First-principles data

Formula & Symmetry & Functional & Lowest optical phonon at the zone centre (negative if imaginary) [cm⁻¹] & Mean electronic relative permittivity & Long-wavelength refractive index (mean over directions) & Birefringence (extraordinary less ordinary index) \\
\hline
Y$_3$LaCa$_3$O$_9$ & R3, no. 146 & r²SCAN & 75.91 & 3.681 & 1.919 & -0.025 \\